{"compound": "(110)-oriented intermetallic IrNi3CuAl5 surface", "space_group": "P4mm", "system": "8.2 Å slab", "method": "DFT-LDA", "vacuum work function [eV]": 4.8}
{"compound": "(111)-oriented L12 VCo3 surface", "system": "10.0 Å slab", "method": "GGA-PBEsol", "remark": "doubtful", "vacuum work function [eV]": 5.2}
{"compound": "Ti2CoNi2Si4 (titanium cobalt nickel silicide)", "space_group": "P3m1", "system": "(11-20) facet, 5.8 Å slab", "method": "BEEF-vdW", "vacuum work function [eV]": 4.6}
{"compound": "ZnIn2Se4 (zinc indium selenide)", "system": "Zn-site Ga (Ga(Zn)) in a sheet, 1/4 substitution", "method": "GGA-PBEsol", "remark": "doubtful", "vacuum work function [eV]": 5.3}